formula	symmetry	method	formation energy [eV per atom]
Zn<sub>3</sub>HgS<sub>3</sub>Te	R3m	PBEsol	-0.5
VTa<sub>2</sub>WC<sub>3</sub>	R3m	BEEF-vdW	-0.4